DFT results

CaBi3 (Pm-3m)
functional: DFT (PBEsol)
density: 9.327 g/cm³
mean distance to the nearest neighbour: 3.476 Å
lattice constant a: 4.915 Å
mean distance from the Ca site to its 12 nearest neighbours: 3.476 Å

GeO8Si2W (C2/m, #12)
functional: DFT (PBEsol)
density: 6.623 g/cm³
mean distance to the nearest neighbour: 1.825 Å
lattice constant a: 8.719 Å
lattice constant b: 5.817 Å
lattice constant c: 4.358 Å
β of the conventional cell: 91.53 °

CaF2-type cobalt disilicide, +0.8% biaxial strain in the (001) plane
functional: DFT (PBEsol)
density: 5.069 g/cm³
mean distance to the nearest neighbour: 2.305 Å
shortest distance from Co to its first shell of neighbours: 2.305 Å
longest distance from Co to its first shell of neighbours: 2.305 Å
strain normal to the (001) plane: -0.985 %
observed: unstrained CoSi2 (cubic, Fm-3m): density 4.95 g/cm³

B2NSb (Amm2, #38)
functional: r2SCAN+D3(BJ)
density: 3.851 g/cm³
mean distance to the nearest neighbour: 1.722 Å
lattice constant a: 6.703 Å
lattice constant b: 2.689 Å
lattice constant c: 22.59 Å
mean distance from the Sb site to its 3 nearest neighbours: 2.379 Å